Calculated properties

1. amorphous Al2O3 on amorphous InGaZn4O7, O atom (bonded to 3 Al at 1.80 to 1.83 Å; 4.6 Å from the defect's centre; 0.2 Å into the amorphous Al2O3 from the interface) at an O vacancy (charge 0; 2.2 Å into the amorphous InGaZn4O7 from the interface) in a stack: r2SCAN ΔSCF on HSE06 geometries (remark: atoms' shifts narrowly missed their lab check; one small model of the interface) O 1s CLS vs. the same atom with the defect absent -0.03 eV